crystal	case	method	remark	vacuum level offset between the modified and unmodified surfaces (modified minus unmodified), referenced to the bulk-like region of the slab [eV]
initially bare GaN(10-10), after adsorbing 3.0 HBr per nm²	0.99 nm² cell	rev-vdW-DF2//r2SCAN+rVV10	-	0.88
(10-10) face of beta-Si3N4, initially pristine, after hydrogen adsorption to a coverage of 9.1 atoms per nm²	cell area 1.32 nm²	HSE06//r2SCAN+rVV10	a rebuilt layer, which a real surface needn't reach	-1.45
initially bare Si(111), with adatoms and rest atoms (2×2), after adsorbing 15.6 Cl per nm²	1.53 nm² cell	RPBE//r2SCAN+rVV10	a rebuilt layer, which a real surface needn't reach; r2SCAN+rVV10 missed its lab check on level shifts	0.99
α-quartz SiO2(0001) surface bearing 9.7 geminal silanols per nm², with 6.3 OH per nm² then replaced by Cl	cell area 1.44 nm²	rev-vdW-DF2//r2SCAN+rVV10	a rebuilt layer, which a real surface needn't reach	0.32
initially bare MgO(100), after replacing 2.8 O per nm² by S	1.41 nm² cell	RPBE//r2SCAN+rVV10	-	1.74
initially bare ZrO2(-111) (monoclinic phase) + 10.5 HBr/nm² adsorbed	cell area 1.33 nm²	RPBE//r2SCAN+rVV10	a rebuilt layer, which a real surface needn't reach	0.67
4H-SiC(000-1) with one H on each top C atom, after adsorbing 6.1 O per nm²	cell area 0.98 nm²	HSE06//r2SCAN+rVV10	a rebuilt layer, which a real surface needn't reach; on the hexagonally stacked one of this polytype's two terraces; r2SCAN+rVV10 missed its lab check on level shifts; this coverage is unstable against its neighbours, or a lower structure was missed	0.22